crystal  space group  system  theory  result
trigonal SnSi2C3  P3m1  under biaxial strain of -1% in the (0001) plane  revTPSS  E_strain 3.470 meV/atom; average in-plane stress (tensile positive) -4.409 GPa
cubic CdMg3O4  Pm-3m  under biaxial strain of -1.5% in the (111) plane  MACE-MPA-0+D3(BJ) (machine-learned potential)  E_strain 4.799 meV/atom; average in-plane stress (tensile positive) -4.938 GPa
21R-carborundum  R3m  [0001] axis strained by +4.5%, remaining dimensions unchanged  PET-MAD-S 1.6+D3(BJ) (machine-learned potential)  E_strain 30.98 meV/atom; σ (uniaxial, tension positive) 21.02 GPa
FeSi-type ruthenium monosilicide  P213  under biaxial strain of +1.2% in the (001) plane  DFT-PBEsol  E_strain 3.483 meV/atom; average in-plane stress (tensile positive) 3.527 GPa
W2S3Se  -  2D sheet, +4% in-plane biaxial strain  Stillinger-Weber (force field)  E_strain 40.68 meV/atom; average in-plane stress (tensile positive) 5.133 N/m
CsLiCrO4  F-43m  +3% biaxial strain in the (111) plane, other dimensions held  PET-MAD-S 1.6 (machine-learned potential)  E_strain 8.694 meV/atom; average in-plane stress (tensile positive) 2.318 GPa
Si2GeSn  Cm  -0.5% biaxial strain in the (001) plane  GFN1-xTB (tight binding)  E_strain 0.605 meV/atom; average in-plane stress (tensile positive) -0.705 GPa
hexagonal diamond elemental silicon  P63/mmc  [1-100] axis strained uniaxially by -1%  PW91  E_strain 1.074 meV/atom; σ (uniaxial, tension positive) -1.672 GPa
BeZnS2  R3m  +3% biaxial strain in the (0001) plane  MACE-MPA-0 (machine-learned potential)  E_strain 15.37 meV/atom; average in-plane stress (tensile positive) 4.575 GPa
clinopyroxene calcium magnesium disilicate  -  under biaxial strain of -1% in the (001) plane  MACE-MPA-0+D3(BJ) (machine-learned potential)  E_strain 1.697 meV/atom; average in-plane stress (tensile positive) -2.547 GPa
trigonal VGaC2  P3m1  [0001] axis strained by +4.5%, remaining dimensions unchanged  SevenNet-l3i5 (machine-learned potential)  E_strain 8.600 meV/atom; σ (uniaxial, tension positive) 4.724 GPa
Ta3NbWMo3  Cmm2  -0.5% biaxial strain in the (001) plane  PET-OMAD-S (machine-learned potential)  E_strain 0.703 meV/atom; average in-plane stress (tensile positive) -1.328 GPa